Formula & Space group & Case & Theory & Conduction band minimum below the vacuum level [eV] \\
\hline
LiNbO3-type lithium tantalate & - & (11$\bar{2}$0)-oriented surface, 7.7 Å thin film & DFT-PBEsol & 3.89 \\
ordered AgI$_{0.5}$Br$_{0.5}$ & P4/nmm & (100)-oriented surface, 8.6 Å thin film & PBE+D3(BJ) & 4.24 \\
AlAs6Ga4In & Cm & (010) facet, d_slab = 18.2 Å & HSE06@PBE & 3.92 \\
ordered Hf$_{0.5}$Zr$_{0.5}$O$_{2}$ & P2$_{1}$ & (001)-oriented surface, 5.3 Å thin film & HSE06@PBE & 1.36 \\